Calculated properties

[PBEsol] monoclinic ordered Zn1.5Hg0.5V2O7 (No. 5) (remark: doubtful: the cell and its end members may not have kept one structure): mixing energy relative to Zn2V2O7 and Hg2V2O7 in the C2/m structure = 8.142 meV atom⁻¹